Formula  Case  Theory  Electron affinity χ [eV]
hafnium ditelluride  nanosheet, +3% biaxial strain in its plane  PBE  4.72
GaTe  sheet, +3% uniaxial strain in its plane, at right angles to a shortest lattice vector, other dimensions held  PBEsol+D3(BJ)  3.70